Sn₃Sb₂As (space group I4/mmm) | r²SCAN+rVV10 | shear modulus 36.0 GPa | elastic modulus (E) 91.0 GPa | Poisson's ratio σ 0.26 | density 6.95 g cm⁻³ | bulk modulus −V(∂P/∂V) 64.4 GPa | universal elastic anisotropy (AU) 1.1
LiSr₂CeSe₄ (space group P2/m) | r²SCAN+rVV10 | electron effective mass mn* (density of states) 0.76 m_e | effective density of states for electrons at T = 300 K 1.7e+19 cm⁻³ | energy distance to the next-lowest conduction band with the same spin orientation 0.39 eV | valence band DOS mass 18 m_e | effective density of states in the valence band at 300 K 1.9e+21 cm⁻³ | ΔE to next VB (same spin) 1.17 eV
CaLaMnCrO6 (space group Pc) | r²SCAN+U | average QTAIM charge of Ca 1.61 e | average QTAIM charge of La 2.16 e | average QTAIM charge of Mn 2.01 e | average QTAIM charge of Cr 1.87 e | average QTAIM charge of O -1.27 e
NiAu₂GaO₆ (space group C2/c) | r²SCAN+U | bulk modulus 158 GPa
Sr₂SnTe₄ (space group Ama2) | r²SCAN+rVV10 | first-neighbor distance r(Sn–Te) 2.75 Å | first-neighbor distance r(Sr–Te) 3.25 Å
MgMnNi₂ (space group P4/mmm) | r²SCAN + SOC | spin magnetization 1.12 T
CuCdGe₂O₆ (space group C2/c) | r²SCAN+U | Cu 3d electron count per atom (filled states) 9.2 | barycentre of the filled part of the Cu 3d band referenced to the valence band edge Ev -3.27 eV | Cd 4d electron count per atom (filled states) 9.9 | barycentre of the filled part of the Cd 4d band referenced to the valence band edge Ev -5.86 eV | Ge 4s electron count per atom (filled states) 0.5 | barycentre of the filled part of the Ge 4s band referenced to the valence band edge Ev -7.51 eV
Co2IrBr8 (space group P-1) | DFT-HSE06 | max. abs. magnetic moment per Co atom (within atomic spheres) 2.66 μB | max. abs. magnetic moment per Ir atom (within atomic spheres) 0.54 μB
BaIrInSn (space group R3m) | DFT-r2SCAN | imaginary part of the interband dielectric function at 3 eV 6.4 | imaginary part of the interband dielectric function at 5 eV 7.0
RbY(SeO₃)₂ (space group Pnma) | DFT-HSE06 | calculated direct band gap 5.78 eV | calculated Eg^SOC 5.73 eV
MoAt₃ (space group P6₃/mcm) | DFT-HSE06 | calculated bandgap energy 2.1 eV
Pd2InO4 (space group I41/a) | DFT-r2SCAN | first-neighbor distance r(Pd–O) 1.99 Å | first-neighbor distance r(In–O) 2.19 Å